Formula & System & Functional & Remark & Segregation energy from its most stable site in bulk Mo (negative if bound) (most stable site) [eV] \\
\hline
W at the Σ9 (114)[1-10] symmetric tilt grain boundary in bcc Mo & solute coverage 1.19 atoms/nm² & DFT (r2SCAN) & this method missed its lab check; the solute's site lies off the boundary plane & 0.01 \\